Calculated properties

Task: estimate the r²SCAN result for beta-tungsten disilicide.
Answer: shear modulus of elasticity 166 GPa and Young's modulus 404 GPa
As measured, WSi2 (I4/mmm) has a shear modulus of 204 GPa and a Young's modulus of 467.9 GPa.

Q: What does r²SCAN give for Co2Ni4Si3 (space group Amm2)?
A: The shear modulus of elasticity is 90.1 GPa and the Young's modulus is 238 GPa.

Task: estimate the r²SCAN result for monoclinic PdPt3Cu6 (space group P21/m).
Answer: shear modulus of elasticity 56 GPa and Young's modulus 154 GPa

Task: estimate the r²SCAN result for hexagonal Fe6InSn (space group P-6m2).
Answer: shear modulus of elasticity 47 GPa and Young's modulus 124 GPa

Task: estimate the r²SCAN+D4 result for monoclinic BiSb (bismuth antimonide) (space group C2/m).
Answer: shear modulus of elasticity 12 GPa and Young's modulus 30 GPa

Task: estimate the r²SCAN result for cubic Mn3InC (space group Pm-3m).
Answer: shear modulus of elasticity 69 GPa and Young's modulus 172 GPa

Q: What does r²SCAN give for rhombohedral NaAgSc2Se4 (space group R-3m)?
A: The shear modulus of elasticity is 20 GPa and the Young's modulus is 54 GPa.

Q: What does r²SCAN+D4 give for trigonal SbSe (space group P-3m1)?
A: The shear modulus of elasticity is 20 GPa and the Young's modulus is 49 GPa.

Task: estimate the r²SCAN+rVV10 result for hexagonal LiAt (lithium astatide) (space group P63/mmc).
Answer: shear modulus of elasticity 11 GPa and Young's modulus 29 GPa

Task: estimate the r²SCAN result for YMgZrN3 (space group C2/m).
Answer: shear modulus of elasticity 123 GPa and Young's modulus 301 GPa

Task: estimate the r²SCAN result for hexagonal VNiB (space group P-62m).
Answer: shear modulus of elasticity 161 GPa and Young's modulus 404 GPa

Q: What does GGA-PBEsol give for hexagonal Ti2VFe3 (space group P63/mmc)?
A: The shear modulus of elasticity is 73 GPa and the Young's modulus is 195 GPa.

Task: estimate the r²SCAN result for tetragonal Hf10MnSb5 (space group I422).
Answer: shear modulus of elasticity 61 GPa and Young's modulus 157 GPa

Task: estimate the r²SCAN result for cubic Ti3MnC4 (space group Pm-3m).
Answer: shear modulus of elasticity 181 GPa and Young's modulus 436 GPa

Q: What does r²SCAN give for BaCa2MnPHF4 (space group R3m)?
A: The shear modulus of elasticity is 30 GPa and the Young's modulus is 78 GPa.

Task: estimate the r²SCAN result for rhombohedral Ca2CuSnGeAs (space group R3m).
Answer: shear modulus of elasticity 40 GPa and Young's modulus 99 GPa